monoclinic hafnium dioxide, chromium-for-hafnium substitution, charge -1, spin 3/2, about C1 symmetry, nucleus: Hf with 7 O at 2.04 to 2.24 Å, 3.09 Å from the atom with the most spin
functional: r2SCAN on HSE06 geometries
remark: hardly checked against measurements for such a metal; the isotropic part lacks core polarization
isotropic hyperfine coupling constant of ¹⁷⁷Hf: 6.53 MHz
dipolar ¹⁷⁷Hf hyperfine coupling constant T (A∥ = a_iso + 2T): 0.24 MHz